When the reaction Mg(C5H5)2(g) + NH2* → NH(MgC5H5)* + C5H6(g) (exchange with a surface group; the two bonds swap partners) at a surface In atom on otherwise bare InN(10-10) (adjacent N-H group, surface supercell of 1.61 nm²) is calculated with r²SCAN+rVV10 (remark: not checked against measurements; the surface rearranged as it relaxed), the reaction energy (from the separated reactants to the separated products) is -0.37 eV, the reaction energy (from the separated reactants to the adsorbed products, before desorption) is -1.47 eV and the desorption energy of the gaseous product is 1.10 eV.